Simulation summary

CsGaSe3 (No. 9), [100], [010] shear strain component = +4.5%; r2SCAN meta-GGA; directionally averaged hole effective mass (harmonic mean): 1.530 m0; energy relative to the unstrained structure: 1.794 meV atom⁻¹; shear stress component: 0.372 GPa
BaZrV2O8 (P-3m1); HSE06 hybrid DFT; computed band gap: 4.53 eV
Br2ISi (No. 12); DFT-LDA; directionally averaged hole effective mass (harmonic mean): 1.859 m0
Ni2PdPt (No. 166), moments aligned ferromagnetically; N12 (remark: doubtful: it includes the strain energy of another functional's geometry); E_form: 0.08 eV per atom